DFT results

formula; system; method; remark; result
the gas-phase dissociation LuH2⁻ → LuH + H⁻; -; ωB97M-V//ωB97X-D3(BJ); not checked against measurements; D(0 K) 2.37 eV
gas-phase reaction Al(CH3CH(CH2)CH3)2Br → AlH(CH3CH(CH2)CH3)Br + CH3C(CH2)CH3; -; transition-state theory on r2SCAN-D4//PBE0-D3(BJ) with Lindemann falloff; "the same calculation in ωB97M-V missed its lab check on main-group rates; the saddle lies below the separated products"; log10(k/s⁻¹) at 300 °C and 100 Pa N₂ 4.2
CO(ads) on surface-fluorinated α-phase Al₂O₃(0001) with 15.3 bridging F per 100 Å²; coverage 0.73 per nm², intact; r2SCAN+rVV10; -; "smallest interatomic distance between non-bonded adsorbate C and surface F atoms 3.06 Å; largest change in C-O bond length on adsorption 0.000 Å"
β-gallium oxide; C at an interstitial site, net spin 0 μB at charge +2 and 1 μB at charge +1; DFT-HSE06; "one charge is never the lowest (negative U); such values missed their lab check"; "E_rel (q = +2, from the q = +1 geometry) 1.49 eV; SHR in charge state +2, from the geometry of charge state +1 33; ħΩ (charge +2, +2/+1 configuration coordinate) 41 meV; ħΩ (charge +1, +2/+1 configuration coordinate) 42 meV"